r2SCAN gives hexagonal WMnP$_{2}$ (tungsten manganese phosphide) (P6$_{3}$/mmc) a stabilization energy of the lowest collinear or noncollinear state relative to the ferromagnet of 31 meV per magnetic atom.